1. Ti2WAl5 (space group Pmmm): HSE06 density of states within about 0.2 eV of the Fermi energy 0.380 states/eV per atom
2. B19 PtTi (space group #51), +3% axial strain in the [001] direction: PBEsol density of states within about 0.2 eV of the Fermi energy 0.976 states/eV per atom, mean Fermi velocity ⟨vF⟩ 3.391 10⁵ m/s, energy relative to the unstrained structure 10.54 meV/atom, uniaxial stress (tension positive) 7.186 GPa